CH₃C(CH₂)(CH₃)N(ads) → CH₃C(CH₃)N(ads) + CH₂(ads) on Al₃Ta(110) with Al termination / optB88-vdW//rev-vdW-DF2 (remark: not checked against measurements) / reaction energy for separately adsorbed reactants and products: 0.07 eV
pristine Mo(110), ordered monolayer of the thiol C4H10S (R-SH → RS* + ½ H2, R = butyl), 4.09 × 10¹⁴ molecules/cm², 2 per cell / optB88-vdW on rev-vdW-DF2 geometries (remark: not checked against measurements) / energy of reaction per attached molecule starting from the unfunctionalised substrate and the gas (negative if downhill): -2.78 eV
H₁₂Si₁₀₈ model of a-Si:H with 10% H, one H2O molecule, energetically preferred site in one glass model, centered 2.66 Å from the nearest atom of the unperturbed network, closest approach H–H at 1.77 Å / r2SCAN+rVV10 (remark: not checked against measurements; a learned potential made the glass; bonds of the glass change; for the intact gas, which may also react with the glass) / gas insertion energy E_ins (w.r.t. the free gas, negative for binding): -0.63 eV / ZPE correction to E_sol: 0.09 eV
GaAs(110) surface without adsorbates, reaction Al(CH3)3(g) → Al(CH3)2* + CH3* (dissociative adsorption; Al(CH3)2 goes to the As atom and CH3 to the Ga atom) at two bonded surface atoms (bare Ga and bare As), 1.35 nm² supercell / transition-state theory on ωB97M-V//r2SCAN+rVV10 (remark: r2SCAN+rVV10 missed its lab check on barriers) / log10 of the number of barrier crossings per second per free site from the gas at 1 Torr, 700 °C: 4.5 / log10(k/s⁻¹) from the adsorbed state at 400 °C: 11.3 / log10(k/s⁻¹) from the adsorbed state at 550 °C: 11.5 / log10(k/s⁻¹) from the adsorbed state at 700 °C: 11.7
wurtzite GaN doped with 16.7% In on the cation sites, (0001) film, equibiaxial strain +2%, one SQS realization, cell contents Ga₄₀In₈N₄₈ / DFT (PBEsol) (remark: not checked against measurements) / thickness-extensional coupling factor squared, k_t²: 3.4 %
orthorhombic TiAl₂ (Cmmm, #65), V_Al-V_Ti divacancy, a < b setting / RPBE (remark: the same calculation in r2SCAN missed its lab check on diffusion in compounds; a lower path may exist) / migration barrier along the a axis: 1.36 eV / total activation enthalpy of diffusion along [100], ΔHf + ΔHm, at stoichiometry and 300 °C: 4.09 eV / migration energy along a, referenced to the lowest-energy metastable state on the migration path: 0.95 eV / migration barrier along b: 1.37 eV / activation energy for diffusion along b (formation + migration), stoichiometric crystal at 300 °C: 4.10 eV / activation energy for migration along [001]: 1.59 eV
amorphous Ga2O3, O atom (bonded to 3 Ga at 1.81 to 2.08 Å), defect-free, quenched sample 2 / HSE06 on r2SCAN geometries (remark: such values missed their lab check; a learned potential made the glass) / C_Q(¹⁷O): 5.14 MHz
fluorinated m-HfO₂(-111) (18.3 F/nm²), one impact of a neutral 5 eV Cl atom, incident along the normal, on a line that passes 1.14 Å from F 1.0 Å above the top and 1.30 Å from Hf 0.5 Å below the top, slab at 0 K, at the moment of the greatest force on the projectile / RPBE on r2SCAN geometries (remark: not checked against measurements; one trajectory, not a mean) / P.E. w.r.t. the resting slab and a non-interacting projectile: 1.89 eV
O-site F in amorphous In-Ga mixed oxide ([In]:[Ga] = 1:2), average over sites / r2SCAN meta-GGA (remark: a learned potential made the glass; not checked against measurements) / O-vacancy filling reaction energy vs. ½F₂ (q_empty = 0, q_filled = +1, EF at CBM, favorable below zero): -4.60 eV / O-vacancy filling reaction energy vs. ½F₂ (q_empty = +2, q_filled = +1, EF at CBM, favorable below zero): -4.59 eV
the gas-phase ion-pair formation e⁻ + CH3CF=CH2 → CH3CCH2⁺ + F⁻ + e⁻, parent molecule: 2-fluoropropene / B2GP-PLYP-D3(BJ)//ωB97X-D3(BJ) (remark: not checked against measurements) / thermochemical threshold at 0 K: 9.37 eV
SiHI₃_ads → SiHI₂_ads + I_ads on silicon-terminated NiSi₂(111) / harmonic transition-state theory on rev-vdW-DF2 (remark: this method missed its lab check on barriers; the saddle is mainly another motion than the bond's breaking) / base-10 logarithm of the forward reaction rate constant in s⁻¹ at 200 °C: 9.9 / base-10 logarithm of the forward reaction rate constant in s⁻¹ at 300 °C: 10.4 / base-10 logarithm of the forward reaction rate constant in s⁻¹ at 400 °C: 10.8 / log10 of the reverse rate constant in s⁻¹ at 300 °C, per site at unit coverages: 0.1 / common logarithm of the reaction probability per molecule striking the surface from the gas at 300 °C: -1.3
diamond cubic Si (Fd-3m), vacancy of Si next to interstitial F, net spin 0 μB at charge +1 and 1 μB at charge 0 / HSE06 hybrid DFT (remark: other motions may carry the capture; the carrier changes its orbital on the way; such barriers missed their lab check, and real ones can be far lower) / Marcus-theory energy barrier to hole capture, initial charge 0: 0.09 eV
titanium substituting for a single rhodium atom 0.8 Å beneath the silicon-terminated (011) surface of RhSi in the MnP structure, indices refer to a cell with b < a < c / r2SCAN+rVV10 on rescaled rev-vdW-DF2 geometries (remark: the same calculation in rev-vdW-DF2 missed its lab check on pure metals) / E_sub (Ti replacing Rh, solid Ti and Rh as references): 1.10 eV / segregation energy ΔE_seg referenced to a like site 3.3 Å beneath the surface (negative values favour this site): 0.22 eV
gaseous MoF3Cl3⁺, doublet, cation of: trichlorotrifluoromolybdenum / ωB97X-D3(BJ) / Mo partial atomic charge (Hirshfeld): 1.00 e / least positive Hirshfeld charge at a single F center: -0.13 e / Hirshfeld charge of the most positive fluorine atom: -0.11 e / least positive Hirshfeld charge at a single Cl center: 0.10 e / Hirshfeld charge of the most positive chlorine atom: 0.13 e / Mo Hirshfeld spin population: 0.00
amorphous Al₂O₃ with 7.2 OH/nm², reaction Mo(CO)6 → Mo(CO)5* + CO at a full inhibitor layer of ethanol (bound by EtOH + OH* → C2H5O* + H2O; 5.4 per nm²), surface cell area 1.11 nm² / optB88-vdW//r2SCAN+rVV10 (remark: not checked against measurements; a surface atom is drawn up, over an unknown barrier; one patch of a glass that a learned potential made; the slab has a lower form) / adsorbed-product state energy with respect to the isolated reactants: 1.59 eV / overall energy change of reaction from isolated reactants to isolated products: 1.70 eV
an adlayer of dmbd on Ru(10-11), 0.93 nm² cell, dmbd: 2,3-dimethylbutadiene / optB88-vdW//rev-vdW-DF2 (remark: not checked against measurements; a forced packing, past saturation) / ΔE_ads per adsorbate (mean, 4.3 nm^-2, negative = exothermic): -0.80 eV